Computed values

With DFT (r2SCAN), we obtain for MgZnO2 (space group Pmc21) a m_e* of 0.31 m_e.
With r²SCAN+rVV10, we obtain for Li2BaCaBi2 (space group P-3m1) a m_e* of 0.40 m_e.
With r²SCAN+rVV10, we obtain for ordered Ba2CdSb0.5As1.5 (space group Cm, monoclinic) a m_e* of 0.21 m_e.
With DFT (r2SCAN), we obtain for CsYZnTe3 (space group Cmcm, orthorhombic) a m_e* of 0.55 m_e.